Simulation summary

clean platinum (111) surface, reaction C2H3O2* + H2O → AcOH + OH* at a full inhibitor layer of acetic acid (bound by AcOH → C2H3O2* + ½ H2; 7.2 per nm²), at a gas pressure of 10 Pa, in a 1.67 nm² simulation cell / transition-state theory on optB88-vdW//r²SCAN+rVV10 (remark: r2SCAN+rVV10 missed its lab check on layers' densities and losses; a higher saddle may lie on the way; includes a rearrangement of the surface) / activation energy for reaction out of the adsorbed state from the Arrhenius equation at 250 °C 0.67 eV / log10 of the rate constant from the adsorbed state in s⁻¹ at 250 °C 5.7
non-crystalline InGaZnO4 with 6.9 surface OH groups per square nanometer, reaction O-H* + Ru(EtCp)2 → O-Ru(EtCp)* + EtCpH (Ru(EtCp)2 = bis(ethylcyclopentadienyl)ruthenium) at a full inhibitor layer of aniline (bound by aniline + OH* → C6H6N* + H2O; 4.3 per nm²), at a gas pressure of 10 Pa, in a 1.16 nm² simulation cell / transition-state theory on optB88-vdW//r²SCAN+rVV10 (remark: not checked against measurements; a higher saddle may lie on the way; one patch of a glass that a learned potential made; the slab has a lower form; with estimated vibrations) / activation energy for reaction out of the adsorbed state from the Arrhenius equation at 250 °C 3.77 eV / log10 of the rate constant from the adsorbed state in s⁻¹ at 250 °C -23.6 / log kb (base 10, backward reaction, s⁻¹) at 250 °C 13.0 / log10 of the reaction probability at 250 °C -33.2
amorphous-like RuO2 layer on Ru(0001) with 3.8 surface OH per nm² (modelling Ru's native oxide), reaction O-H* + Ti(NMe2)4 → O-Ti(NMe2)3* + HNMe2 (Ti(NMe2)4 = tetrakis(dimethylamido)titanium), at a gas pressure of 10 Pa, in a 1.57 nm² simulation cell / transition-state theory on optB88-vdW//r²SCAN+rVV10 (remark: r2SCAN+rVV10 missed its lab check on sticking probabilities; a structure isn't fully relaxed; includes a change of the surface's moments; includes a rearrangement of the surface; its electronic state is in doubt; one patch of a glass that a learned potential made) / activation energy for reaction out of the adsorbed state from the Arrhenius equation at 250 °C 0.39 eV / log10 of the rate constant from the adsorbed state in s⁻¹ at 250 °C 8.6
clean ruthenium (0001) surface, reaction Ru(tmm)(CO)3 → Ru(tmm)(CO)2* + CO* (Ru(tmm)(CO)3 = tricarbonyl(trimethylenemethane)ruthenium) at a full inhibitor layer of butylsilane (bound by SiH3(nBu) → SiC4H10* + H2; 6.3 per nm²), at a gas pressure of 10 Pa, in a 1.57 nm² simulation cell / transition-state theory on rev-vdW-DF2//r²SCAN+rVV10 (remark: not checked against measurements; from a constrained structure, not a true saddle; other bonds change too; the inhibitors move aside, over an unknown barrier; the reference layer relaxed to a lower form; with estimated vibrations) / activation energy for reaction out of the adsorbed state from the Arrhenius equation at 250 °C 7.01 eV / log10 of the rate constant from the adsorbed state in s⁻¹ at 250 °C -55.1 / log10 of the reaction probability at 250 °C -70.8
amorphous SiO2 with 4.1 OH per nm², reaction O-H* + HfCl4 → O-HfCl3* + HCl at a full inhibitor layer of (dimethylamino)dimethyl(octyl)silane (bound by SiMe2(nOct)(NMe2) + H* → SiC10H23* + C2H7N; 2.8 per nm²), 1.45 nm² cell, gas at 10 Pa / transition-state theory on rev-vdW-DF2//r²SCAN+rVV10 (remark: not checked against measurements; one patch of a glass that a learned potential made; the slab has a lower form; with estimated vibrations) / activation energy for reaction out of the adsorbed state from the Arrhenius equation at 250 °C 2.37 eV / log10 of the rate constant from the adsorbed state in s⁻¹ at 250 °C -11.3 / log kb (base 10, backward reaction, s⁻¹) at 250 °C 12.1 / log10 of the reaction probability at 250 °C -23.4
non-crystalline HfO2 with 6.7 surface OH groups per square nanometer, reaction [C6H6N]* + Hf(OiPr)4 → OiPr* + [C6H6N]Hf(OiPr)3 (Hf(OiPr)4 = tetraisopropoxohafnium) at a full inhibitor layer of aniline (bound by aniline + OH* → C6H6N* + H2O; 4.2 per nm²), at a gas pressure of 10 Pa, in a 1.19 nm² simulation cell / transition-state theory on rev-vdW-DF2//r²SCAN+rVV10 (remark: not checked against measurements; crowded by its periodic images; from a constrained structure, not a true saddle; one patch of a glass that a learned potential made; with estimated vibrations) / activation energy for reaction out of the adsorbed state from the Arrhenius equation at 250 °C 1.79 eV / log10 of the rate constant from the adsorbed state in s⁻¹ at 250 °C -6.4
amorphous Al2O3 with 7.2 × 10¹⁴ F atoms/cm², reaction F* + HfCl4 → Cl* + HfFCl3 at a full inhibitor layer of aniline (bound by aniline → aniline*; 0.9 per nm²), at a gas pressure of 10 Pa, in a 1.11 nm² simulation cell / transition-state theory on rev-vdW-DF2//r²SCAN+rVV10 (remark: not checked against measurements; one patch of a glass that a learned potential made; the slab has a lower form; with estimated vibrations) / activation energy for reaction out of the adsorbed state from the Arrhenius equation at 250 °C 0.28 eV / log10 of the rate constant from the adsorbed state in s⁻¹ at 250 °C 10.4 / log10 of the reaction probability at 250 °C -0.1
non-crystalline Si3N4 with 4.3 surface NH2 and 4.3 surface NH per square nanometer, reaction [C8H17O3P]H* + HfCl4 → [C8H17O3P]HfCl3* + HCl at a full inhibitor layer of octylphosphonic acid (bound by OctPO3H2 + NH2* → PC8H18O3* + NH3; 4.3 per nm²), at a gas pressure of 10 Pa, in a 1.16 nm² simulation cell / transition-state theory on rev-vdW-DF2//r²SCAN+rVV10 (remark: not checked against measurements; from a constrained structure, not a true saddle; its edge-sharing tetrahedra may be unusually reactive; one patch of a glass that a learned potential made; the slab has a lower form; the top may be a constrained point on the way into the layer; with estimated vibrations) / activation energy for reaction out of the adsorbed state from the Arrhenius equation at 250 °C 1.74 eV / log10 of the rate constant from the adsorbed state in s⁻¹ at 250 °C -5.6 / log10 of the reaction probability at 250 °C -20.1
amorphous MoO3 with 4.1 OH per nm² (a model of molybdenum's native oxide), carrying the product of O-H* + MoO2(acac)2 → O-MoO2(acac)* + Hacac, reaction MoO2(acac)* + H2 → (MoO2(acac)·H2)* (with its H-H bond parted), at a gas pressure of 10 Pa, in a 1.46 nm² simulation cell / transition-state theory on HSE06-D3(BJ)//r²SCAN+rVV10 (remark: not checked against measurements; from a constrained structure, not a true saddle; one patch of a glass that a learned potential made; the precursor's own reaction is doubtful; with estimated vibrations) / activation energy for reaction out of the adsorbed state from the Arrhenius equation at 250 °C 1.80 eV / log10 of the rate constant from the adsorbed state in s⁻¹ at 250 °C -6.1 / log kb (base 10, backward reaction, s⁻¹) at 250 °C -10.1 / log10 of the reaction probability at 250 °C -18.2
wurtzite CoO(0001) with 5.7 bridging OH per nm² (a model of cobalt's native oxide), reaction Ru(cymene)(chd) → C16H21Ru* + H* (by C-H scission, and then H2O leaves to the gas, taking the surface's OH with it; Ru(cymene)(chd) = (1,3-cyclohexadiene)(p-cymene)ruthenium), 1.40 nm² cell, gas at 10 Pa / transition-state theory on r²SCAN+rVV10 (remark: this method missed its lab check on sticking probabilities; a lower path may exist; with estimated vibrations) / activation energy for reaction out of the adsorbed state from the Arrhenius equation at 250 °C 1.22 eV / log10 of the frequency factor for reaction of the adsorbed molecule in s⁻¹ at 250 °C 12.2 / log10 of the rate constant from the adsorbed state in s⁻¹ at 250 °C 0.4 / log kb (base 10, backward reaction, s⁻¹) at 250 °C 8.4 / log10 of the reaction probability at 250 °C -8.2
clean copper (111) surface, reaction HfCp(NMe2)3 → C11H22HfN3* + H* (by C-H scission; HfCp(NMe2)3 = (cyclopentadienyl)tris(dimethylamido)hafnium) at a full inhibitor layer of (dimethylamino)dimethyl(octyl)silane (bound by SiMe2(nOct)(NMe2) → SiC12H28N* + ½ H2; 1.3 per nm²), less one molecule per cell,, at a gas pressure of 10 Pa, in a 1.48 nm² simulation cell / transition-state theory on optB88-vdW//r²SCAN+rVV10 (remark: not checked against measurements; with estimated vibrations) / activation energy for reaction out of the adsorbed state from the Arrhenius equation at 250 °C 0.57 eV / log10 of the rate constant from the adsorbed state in s⁻¹ at 250 °C 7.3 / log kb (base 10, backward reaction, s⁻¹) at 250 °C 10.3 / log10 of the reaction probability at 250 °C 0.0
bare Co(0001), reaction Hf(NMe2)4 → C8H23HfN4* + H* (by C-H scission; Hf(NMe2)4 = tetrakis(dimethylamido)hafnium) at a full inhibitor layer of butanal (bound by butanal → C4H7O* + ½ H2; 6.1 per nm²), 1.47 nm² cell, gas at 10 Pa / transition-state theory on optB88-vdW//r²SCAN+rVV10 (remark: not checked against measurements; a structure isn't fully relaxed; from a constrained structure, not a true saddle; the inhibitors move aside, over an unknown barrier; with estimated vibrations) / activation energy for reaction out of the adsorbed state from the Arrhenius equation at 250 °C 5.26 eV / log10 of the rate constant from the adsorbed state in s⁻¹ at 250 °C -40.8 / log10 of the reaction probability at 250 °C -53.5
TiN (100), bare, reaction C8H18O3P* + H2 → OctPO3H2 + H* at a full inhibitor layer of octylphosphonic acid (bound by OctPO3H2 → PC8H18O3* + ½ H2; 5.0 per nm²), at a gas pressure of 10 Pa, in a 1.78 nm² simulation cell / transition-state theory on r²SCAN+rVV10 (remark: this method missed its lab check on layers' densities and losses; the saddle may be that of another motion) / activation energy for reaction out of the adsorbed state from the Arrhenius equation at 250 °C 1.66 eV / log10 of the frequency factor for reaction of the adsorbed molecule in s⁻¹ at 250 °C 12.5 / log10 of the rate constant from the adsorbed state in s⁻¹ at 250 °C -3.5 / log kb (base 10, backward reaction, s⁻¹) at 250 °C 10.7 / log10 of the reaction probability at 250 °C -35.6
clean tungsten (110) surface, reaction SiMe2(tBu)(NMe2) → C8H20NSi* + H* (by C-H scission; SiMe2(tBu)(NMe2) = (tert-butyl)(dimethylamino)dimethylsilane), at a gas pressure of 10 Pa, in a 1.13 nm² simulation cell / transition-state theory on r²SCAN+rVV10 (remark: this method missed its lab check on sticking probabilities) / activation energy for reaction out of the adsorbed state from the Arrhenius equation at 250 °C 0.25 eV / log10 of the frequency factor for reaction of the adsorbed molecule in s⁻¹ at 250 °C 12.5 / log10 of the rate constant from the adsorbed state in s⁻¹ at 250 °C 10.1 / log kb (base 10, backward reaction, s⁻¹) at 250 °C -1.2 / log10 of the reaction probability at 250 °C 0.0
bare TiC(100), reaction [C4H9S]* + Ru(tmm)(CO)3 → [C4H9S]Ru(tmm)(CO)2* + CO (Ru(tmm)(CO)3 = tricarbonyl(trimethylenemethane)ruthenium) at a full inhibitor layer of butanethiol (bound by BuSH → C4H9S* + H*; 2.5 per nm²), less one molecule per cell,, 1.21 nm² cell, gas at 10 Pa / transition-state theory on rev-vdW-DF2//r²SCAN+rVV10 (remark: not checked against measurements; with estimated vibrations) / activation energy for reaction out of the adsorbed state from the Arrhenius equation at 250 °C 1.81 eV / log10 of the rate constant from the adsorbed state in s⁻¹ at 250 °C -4.3 / log kb (base 10, backward reaction, s⁻¹) at 250 °C 9.2 / EA (Arrhenius) for volatile product desorption at 250 °C 0.73 eV / log10 of the desorption rate constant of the gaseous product in s⁻¹ at 250 °C 9.3 / log10 of the reaction probability at 250 °C -11.7
bare c-TaN(100) (distorted), reaction aniline → C6H6N* + H* (by C-H scission, on the surface's metal atoms), at a gas pressure of 10 Pa, in a 1.54 nm² simulation cell / transition-state theory on optB88-vdW//r²SCAN+rVV10 (remark: r2SCAN+rVV10 missed its lab check on sticking probabilities; a structure isn't fully relaxed; its electronic state is in doubt; the ideal slab's distortion is peculiar to this cell) / activation energy for reaction out of the adsorbed state from the Arrhenius equation at 250 °C 1.19 eV / log10 of the rate constant from the adsorbed state in s⁻¹ at 250 °C 2.2 / log kb (base 10, backward reaction, s⁻¹) at 250 °C -0.5 / log10 of the reaction probability at 250 °C 0.0